DFT results

a Si dangling bond (backed by two O and one Si) near the interface of SiO2 on Si0.75Ge0.25(110) strained to Si, 1.4 Å into the amorphous SiO2 from interface 1, total charge 0, reaction: Si-H + HCl → Si-Cl + H2 by r2SCAN (remark: one path at one site in one model; the products have a lower arrangement; not checked against measurements) => energy of the final state relative to the neutral passivated site alone and HCl in the gas -0.04 eV